{"compound": "gaseous SeO2(OH)2", "system": "name: dihydroxodioxoselenium", "method": "ωB97M-V//ωB97X-D3(BJ)", "O 2p contribution to the orbital from which the electron is removed in vertical ionisation [%]": 98, "r.m.s. radius of the orbital that loses an electron on vertical ionisation [Å]": 1.6}
{"compound": "polar orthorhombic (space group No. 29) HfO₂ co-substituted with Gd (6.25% of cation sites) and Ti (3.12% of cation sites) plus compensating O-site vacancies (1.56% of O sites)", "system": "zero pressure, single Hf₂₉Gd₂TiO₆₃ SQS realization, uniform (no nucleation or domain walls) switching via Pbcm with through-plane O displacement past the cations", "method": "r2SCAN+rVV10", "remark": "4f levels left out", "volume per cation at the transition state [Å³]": 32.97, "theoretical band gap (at the transition state) [eV]": 3.19}
{"compound": "polar orthorhombic (space group No. 29) HfO₂ co-substituted with Al (6.25% of cation sites) and Ce (3.12% of cation sites) plus compensating O-site vacancies (1.56% of O sites)", "system": "cell and ions relaxed to zero stress, single Hf₂₉Al₂CeO₆₃ SQS cell, single-domain state, 1 along the long axis, 3 along P measured from the fluorite phase", "method": "hybrid DFT (HSE06)", "remark": "not checked against measurements", "piezoelectric tensor component d33 [pm/V]": -2.1, "piezoelectric tensor component d31 [pm/V]": -4.1, "piezoelectric tensor component d32 [pm/V]": -1.4, "piezoelectric tensor component d15 [pm/V]": -3.7, "piezoelectric tensor component d24 [pm/V]": 7.2, "effective piezoelectric coefficient d33,f of a clamped film along c [pm/V]": -3.56}
{"compound": "non-crystalline SiO₂ with 4.1 surface OH groups per square nanometer", "system": "reaction Ru(tmm)(CO)3 → Ru(tmm)(CO)2* + CO (Ru(tmm)(CO)3 = tricarbonyl(trimethylenemethane)ruthenium) at a full inhibitor layer of benzotriazole (bound by benzotriazole + OH* → C6H4N3* + H2O; 2.1 per nm²), less one molecule per cell,, A = 1.45 nm², P = 10 Pa", "method": "transition-state theory on HSE06-D3(BJ)//r2SCAN+rVV10", "remark": "not checked against measurements; a lower path may exist; from a constrained structure, not a true saddle; one patch of a glass that a learned potential made; the reference layer relaxed to a lower form; the slab has a lower form; with estimated vibrations", "log10(k/s⁻¹) from the adsorbed state at 250 °C": -8.9}
{"compound": "gas-phase reaction Ru(acac)3 + HF → RuF(acac)2 + Hacac", "system": "acac: acetylacetonato", "method": "PBE0-D3(BJ)", "remark": "not checked against measurements", "ΔH_298K for the reaction [kJ/mol]": 114.1, "reaction entropy change at 298 K, 1 bar [J/(mol K)]": 73}
{"compound": "polar orthorhombic HfO₂ (space group 29) with cation-site Sr at 3.12% and compensating O vacancies on 1.56% of the O sublattice", "system": "(111) layer under equibiaxial strain of -1%, one Hf₃₁SrO₆₃ special quasi-random cell, domain-wall-free polarization reversal through the tetragonal phase", "method": "r2SCAN+rVV10", "remark": "the tetragonal structure is distorted", "volume per cation at the transition state [Å³]": 33.27, "theoretical band gap (at the transition state) [eV]": 4.55}
{"compound": "interstitial fluorine in amorphous indium gallium zinc oxide (In:Ga:Zn = 1:3:2)", "system": "charge state -1, F⁻ ion bound to one Ga at 1.91 Å and one Zn at 2.16 Å", "method": "DFT (r2SCAN)", "remark": "a learned potential made the glass", "ω_max of the defect (harmonic, host fixed) [cm-1]": 410, "q_Bader of that F [e]": -0.80}
{"compound": "CuAl2", "space_group": "I4/mcm", "system": "C-C pair (interstitial C), θ phase structure, 96-site supercell, 3.16 Å apart, sharing 2 host neighbours, each C beside 5 Al", "method": "DFT (r2SCAN)", "V_rel(pair) − ΣV_rel(isolated defects) [Å³]": -1.8, "max. displacement of a matrix atom [Å]": 0.47, "QTAIM atomic charge q(C) [e]": -2.78, "d_min(C-Al) [Å]": 1.95}
{"compound": "rhodium aluminide (RhAl)", "space_group": "Pm3̄m, #221", "system": "slip by 1/2[1-11] on (110), 3% out-of-plane compression, with work against the resulting constant stress counted in the energy", "method": "PBEsol on r2SCAN geometries", "remark": "not checked against measurements", "generalised stacking fault energy at complete slip, with relaxation restricted to the normal direction [mJ/m²]": 1634}
{"compound": "monoclinic HfO2", "space_group": "P21/c", "system": "Sn on Hf's site next to interstitial H, charge 0, spin 1/2, about C1 symmetry, nucleus: Sn with 6 O at 2.05 to 2.34 Å, part of the defect and with the most spin", "method": "hybrid DFT (HSE06)", "remark": "this charge is never the stable one", "site spin magnetisation (Voronoi-cell integration) [electrons]": 0.416, "integrated s spin density inside the atomic PAW sphere [electrons]": 0.536, "l = 1 component of the spin population in the atom's PAW sphere [electrons]": 0.041, "atomic d spin population ρd (PAW sphere) [electrons]": -0.002, "f-projected spin magnetization within the atom's PAW sphere [electrons]": 0.002}
{"compound": "amorphous phase of In-Ga-Zn-O with 4:2:3 cation stoichiometry", "system": "O atom (bonded to 3 In and 1 Ga at 1.86 to 2.28 Å), pristine, quenched model 4", "method": "DFT (r2SCAN)", "remark": "such values missed their lab check; a learned potential made the glass", "¹⁷O QCC (C_Q) [MHz]": 2.64, "quadrupolar asymmetry parameter ηQ": 0.57}
{"compound": "SiI(CH₃)₂* → Si(CH₃)₂* + I* on Cu(111)", "method": "rev-vdW-DF2", "remark": "not checked against measurements; an adsorbate has partly split", "ΔE of reaction with adsorbates at infinite separation [eV]": -0.08}
{"compound": "formation of the Br⁺ fragment ion from gaseous TaCl₂Br⁺ by neutral loss of TaCl₂", "method": "ωB97M-V//ωB97X-D3(BJ)", "remark": "not checked against measurements; a ground state's spin is unsure", "E_diss at 0 K [eV]": 8.29}
{"compound": "TiN(111), with a full layer of O in the places of the next N, and H on one O in three", "system": "reaction O-H* + MoO2Cl2 → O-MoO2Cl* + HCl, 0.93 nm² cell", "method": "r2SCAN+rVV10", "remark": "not checked against measurements", "ΔE_rxn (separated reactants → adsorbed products) [eV]": -0.80, "ΔE_rxn (separated reactants → separated products) [eV]": -0.31, "by-product desorption energy [eV]": 0.49}
{"compound": "gas-phase reaction Si3H8 → SiH3SiHSiH3 + H", "method": "CCSD(T)//PBE0-D3(BJ)", "remark": "not checked against measurements", "ΔH_298K of reaction [kJ/mol]": 361.0}
{"compound": "gas-phase ion-pair formation e⁻ + Co(allyl)(CO)2 → Co(CO)2⁺ + allyl⁻ + e⁻", "method": "PBE0-D3(BJ)//ωB97X-D3(BJ)", "remark": "not checked against measurements", "thermodynamic threshold (T = 0 K) [eV]": 8.89}
{"compound": "gaseous MnO2Cl", "system": "name: chlorodioxomanganese", "method": "ωB97M-V//ωB97X-D3(BJ)", "remark": "not checked against measurements; a ground state's spin is unsure; spin-contaminated", "anion vertical electron detachment energy (VEDE) [eV]": 3.96}
{"compound": "the reaction SiClN(CH3)2* → N(CH3)2* + SiCl* on Ni-terminated δ-Ni2Si(100) (axes b < a < c)", "method": "rev-vdW-DF2", "N–Si distance in the transition state, breaking bond [Å]": 2.72, "TS imaginary mode frequency with a frozen slab (absolute value) [cm-1]": 128, "net Bader charge on the adsorbate in the activated complex [e]": -0.24, "ΔE_ZPE‡ for the forward reaction [eV]": -0.05}
{"compound": "deprotonation of [Co(C₃H₄N₂)(H₂O)₅]²⁺ in water to give [Co(C₃H₄N₂)(OH)(H₂O)₄]⁺ and H⁺", "system": "ligand, in any protonation state: imidazole", "method": "r2SCAN-D4/SMD//B3LYP-D4 with 12 explicit outer waters", "remark": "the same calculation in ωB97M-V/SMD missed its lab check; the method's mean absolute error on like measurements is 2.6 log units", "pKa (25 °C)": 7.0}
{"compound": "polar orthorhombic (Pca21) HfO2 with Y on 6.25% of the cation sites and compensating vacancies on 1.56% of the O sites", "system": "(001) film at -1% biaxial strain, one quasi-random Hf30Y2O63 cell", "method": "r2SCAN+rVV10", "remark": "not checked against measurements", "lattice parameter a [Å]": 5.192, "lattice constant b [Å]": 4.984, "lattice parameter c [Å]": 5.106}
{"compound": "pristine p(2×2)-reconstructed Si(100) with buckled dimers", "system": "C atom (bonded to H, 2 C and Zr; one of 5 alike) of intact adsorbed ZrCp(NMe2)3, coverage = 0.85/nm2", "method": "PBEsol ΔSCF on r2SCAN+rVV10 geometries", "remark": "not checked against measurements; partly dissociated, with a bond stretched by over 18%; less sure, as electrons probably drifted into a level that the hole pulls down", "core-level C 1s binding-energy shift (relative to C bonded to H, 2 C and Zr in gaseous ZrCp(NMe2)3) [eV]": 0.41}
{"compound": "the reaction SiH3N(C(CH3)(NCH3))(CH3)* → Me-amd* + SiH3* on Ru(10-15)", "system": "Me-amd: N,N'-dimethylacetamidinate", "method": "harmonic transition-state theory on RPBE//rev-vdW-DF2", "remark": "it probably has a faster way to split; further bonds break past the saddle", "log10(kf/s⁻¹) at 200 °C": 5.0, "log10(kf/s⁻¹) at 300 °C": 6.5, "log10(kf/s⁻¹) at 400 °C": 7.5, "log10(k_rev/s⁻¹) at 300 °C, per site at unit coverages": -1.0, "log10 of the fraction of gas-phase collisions with the surface that lead to reaction at 300 °C": 0.0}
{"compound": "amorphous InGaZnO4 of low density (4.75 g/cm³)", "system": "O atom (bonded to 3 In; 3.05 Å from the defect) at an O vacancy holding one H (charge +1; as H on metal; the missing O was bonded to 3 In; nearest metals In at 2.0 Å, In at 2.2 Å, In at 2.3 Å, Ga at 3.2 Å and Zn at 3.6 Å)", "method": "HSE06 on r2SCAN geometries", "remark": "such values missed their lab check; a learned potential made the glass", "¹⁷O QCC (C_Q) [MHz]": 6.08}
{"compound": "B2 YIn", "method": "r2SCAN + Boltzmann transport with electron-phonon scattering", "remark": "this method missed its lab check", "resistivity due to electron-phonon scattering at 295 K [micro-ohm cm]": 28.7, "EMFP at 295 K (ρλ product / phonon-limited resistivity) [nm]": 7.80}
{"compound": "a free-standing (001) film of 2 cation layers cut from polar orthorhombic (Pca21) ZrO2", "system": "polar axis c, with 2 H2O taken up on each face per 27 Å² cell, faces named by its polarization as cut", "method": "PBEsol on r2SCAN+rVV10 geometries", "remark": "not checked against measurements; the film left that phase as it relaxed, and what it became depends on the search; sensitive to the arrangement of H", "vacuum level of the positively polarized surface relative to the negatively polarized surface [eV]": 0.00}
{"compound": "gaseous ZrFCl", "system": "name: chlorofluorozirconium", "method": "ωB97M-V//ωB97X-D3(BJ)", "remark": "a ground state's spin is unsure", "anion relaxation energy (E_relaxed − E_neutral geometry) [eV]": -0.12}
{"compound": "gas-phase dissociation LaCl2(OiPr)⁻ → LaCl(OiPr) + Cl⁻", "method": "ωB97M-V//ωB97X-D3(BJ)", "remark": "not checked against measurements", "E_diss at 0 K [eV]": 2.72}
{"compound": "wurtzite aluminum nitride", "system": "aluminum-site iridium", "method": "DD-RSH-CAM", "closest iridium–nitrogen distance, charge state -4 [Å]": 2.10, "displacement of Ir from the lattice site in charge state -4 [Å]": 0.61}
{"compound": "a shorted capacitor of polar (Pca21) Hf0.5Zr0.5O2 (001) between Ti-ended TiN(111) electrodes", "system": "8 cation planes thick, ordered alloy, rock-salt TiN strained to fit the film, abrupt single-domain model, polarization counted from cubic fluorite, with 1/6 O added for each outermost cation at its top interface, at the bottom electrode", "method": "spin-polarized r2SCAN+rVV10 on geometries relaxed without spin", "remark": "the same calculation in r2SCAN+rVV10 missed its lab check; sensitive to spin; includes any change in the interface's bonding", "ferroelectric modulation of the electron barrier height (polarisation away from minus towards the electrode) [eV]": 0.31}
{"compound": "missing oxygen atom in amorphous In-Ga-Zn oxide with In, Ga and Zn in the atomic ratio 2:1:2", "system": "161-atom supercell, sample 5, EF at the CBM, referenced to ½O₂", "method": "HISS", "remark": "a learned potential made the glass; not checked against measurements", "ΔEf of the most stable configuration among the sites, q = 0 [eV]": 2.72}
{"compound": "La-doped wurtzite Ga₀.₇₅Sc₀.₂₅N with La on 8.33% of cation sites", "system": "no applied stress, one quasirandom Ga₃₂Sc₁₂La₄N₄₈ supercell, lowest-energy route found for polarity inversion of 48 f.u., path unconstrained", "method": "DFT (r2SCAN)", "remark": "not checked against measurements", "polarisation switching barrier [meV per formula unit]": 69.4}
{"compound": "MoO₂I₂* + Si* -> MoO₂I* + SiI* on Mo (110)", "method": "rev-vdW-DF2", "Mo–I distance in the transition state, breaking bond [Å]": 3.89, "forming I-Si bond distance at the TS [Å]": 2.59, "TS imaginary mode frequency with a frozen slab (absolute value) [cm-1]": 33, "net Bader charge on the adsorbate in the activated complex [e]": -2.45, "ΔE_ZPE‡ for the forward reaction [eV]": -0.03}